[LDA] Sr2SiGeS6 (Fm-3m): density of states within about 0.4 eV of the Fermi level = 0.483 states/eV per atom
[optB86b-vdW] NiIr2Ti3Si3 (P-62m) (remark: doubtful: it includes the strain energy of another functional's geometry): formation energy = -0.78 eV/atom
[r²SCAN] SnInCu(101) surface (P42/mmc), d_slab = 3.6 Å: work function = 4.23 eV
[r²SCAN+D3(BJ)] Ga8Te3Se3S2 (Cm), neutral S vacancy defect (site 1 of 2), 32-atom supercell, referenced to the pure elements (remark: doubtful: it includes the strain energy of another functional's geometry): formation energy = 3.45 eV